Task: estimate the HSE06 result for Hf2OsAl3 (space group P6_3/mmc).
Answer: cell volume per atom 16.7 Å³/atom